Simulation summary

| crystal | space group | functional | result |
|---|---|---|---|
| brownmillerite-type Sr2Fe2O5 | Ima2, #46 | r²SCAN+U | G 57 GPa; elastic modulus 149 GPa |
| MoGa6Al7Sb6As7Cl | R3, #146 | r²SCAN+rVV10 | cell volume per atom 25.8 Å³/atom |
| wurtzite-kesterite Ag2ZnSiS4 | - | DFT-r2SCAN | G 20 GPa; elastic modulus 56 GPa |
| YAgSb2 | P4/nmm, #129 | DFT-r2SCAN | cell volume per atom 24.6 Å³/atom |